First-principles data

Calculations on a Zn atom (with a share of the trapped electrons; neighbours O at 1.97, 2.01 and 2.43 Å; nearest metal Zn at 2.43 Å; 1.48 Å from the defect) at an O vacancy (charge 0; the missing O was bonded to 1 In and 3 Zn; nearest metals Zn at 1.5 Å, Zn at 1.7 Å, Zn at 1.8 Å, In at 2.8 Å and In at 2.9 Å) in amorphous indium zinc oxide with an atomic In:Zn ratio of 1:2 with HSE06 on r2SCAN geometries (remark: such values missed their lab check; a learned potential made the glass) yield a quadrupole coupling C_Q of ⁶⁷Zn of 31.5 MHz and a field-gradient asymmetry η of 0.73.
With LAK on r2SCAN geometries, we obtain for a Zn atom (with a share of the trapped electrons; neighbours O at 1.94, 1.99 and 2.01 Å; nearest metal In at 2.61 Å; 2.53 Å from the defect) at an O vacancy holding one H (charge -1; as H on metal; the missing O was bonded to 1 Ga and 2 Zn; nearest metals Ga at 1.8 Å, Zn at 1.9 Å, Zn at 2.5 Å, Ga at 2.9 Å and Zn at 3.4 Å) in amorphous In-Ga-Zn oxide (In:Ga:Zn = 1:3:6) (remark: such values missed their lab check; a learned potential made the glass; it may ionize in a larger cell; metals trap two of the electrons, and in HSE06 such forms are almost never as stable as charge +1) a quadrupole coupling C_Q of ⁶⁷Zn of -18.8 MHz and a field-gradient asymmetry η of 0.69.
Calculations on a Zn atom (bonded to 4 O at 1.96 to 2.01 Å) (the higher in coupling of 2 such) in amorphous gallium zinc oxide with an atomic Ga:Zn ratio of 1:5 (quenched, defect-free, sample ID 7) with HSE06 on r2SCAN geometries (remark: such values missed their lab check; a learned potential made the glass) yield a quadrupole coupling C_Q of ⁶⁷Zn of 19.4 MHz.
With r2SCAN, we obtain for a Zn atom (bonded to 4 O; 2.48 Å from the defect) at an O vacancy holding two H (charge +2; as one H on metal and a hydroxyl; the missing O was bonded to 3 In and 1 Zn; nearest metals In at 2.0 Å, Zn at 2.3 Å, In at 2.4 Å, In at 2.8 Å and Zn at 2.8 Å) in amorphous In-Ga-Zn oxide (In:Ga:Zn = 2:1:3) (remark: such values missed their lab check; a learned potential made the glass) a quadrupole coupling C_Q of ⁶⁷Zn of 17.5 MHz and a field-gradient asymmetry η of 0.89.
Calculations on a Zn atom (bonded to 4 O at 1.94 to 2.02 Å) in In-Ga-Zn oxide (amorphous, 1:2:1 metal atomic ratio) (quenched, defect-free, sample ID 8) with r2SCAN (remark: such values missed their lab check; a learned potential made the glass) yield a quadrupole coupling C_Q of ⁶⁷Zn of 15.4 MHz and a field-gradient asymmetry η of 0.73.
With HSE06 on r2SCAN geometries, we obtain for a Zn atom (bonded to 4 O at 1.89 to 2.07 Å) in amorphous indium zinc oxide with an atomic In:Zn ratio of 5:1 (quenched, defect-free, sample ID 4) (remark: such values missed their lab check; a learned potential made the glass) a quadrupole coupling C_Q of ⁶⁷Zn of -24.9 MHz.
Calculations on a Zn atom (neighbours O at 1.94 and 2.01 Å; H at 1.61 Å; nearest metal Ga at 2.76 Å; 1.61 Å from the defect) at an O vacancy with one H 2.2 Å away (charge -1; as H on metal; the missing O was bonded to 1 Ga and 2 Zn; the metals nearest to the vacant site are Zn at 1.6 Å, Ga at 1.7 Å, Zn at 1.7 Å, Zn at 2.7 Å and Zn at 3.3 Å) in am-InGaZnO₄ with HSE06 on r2SCAN geometries (remark: such values missed their lab check; a learned potential made the glass; it may ionize in a larger cell; metals trap two of the electrons, and in HSE06 such forms are almost never as stable as charge +1) yield a quadrupole coupling C_Q of ⁶⁷Zn of 23.4 MHz and a field-gradient asymmetry η of 0.81.
Calculations on a Zn atom (bonded to 4 O; 3.91 Å from the defect) at interstitial H (charge +1; as a hydroxyl; nearest metals Ga at 2.4 Å, Zn at 2.6 Å, Ga at 3.2 Å, Zn at 3.4 Å and Zn at 3.6 Å) in amorphous Ga-Zn oxide (Ga:Zn = 1:1) with LAK on r2SCAN geometries (remark: such values missed their lab check; a learned potential made the glass; includes a lasting rearrangement of the glass) yield a quadrupole coupling C_Q of ⁶⁷Zn of -20.4 MHz.